DFT results

According to DD-PBE0 on HSE06 geometries, the Y_{La}–Y_{La} pair in A-type La2O3 (charge -1, spin 1/2, about C1 symmetry, nucleus: La with 7 O at 2.36 to 2.89 Å, 3.73 Å from the atom with the most spin) (remark: the defect's images may have set the spin's place; the isotropic part lacks core polarization) has an isotropic HFCC for lanthanum-139 of -15.4 MHz and an axial component T of the ¹³⁹La A-tensor (A∥ = a_iso + 2T) of 3.33 MHz.